Simulation summary

crystal  space group  case  theory  shortest Cl–N separation, defect charge +1 [Å]  shortest Cl–Al separation, defect charge -1 [Å]
wurtzite AlN  P63mc, hexagonal  point defect Cl_i  HSE06  1.68  2.07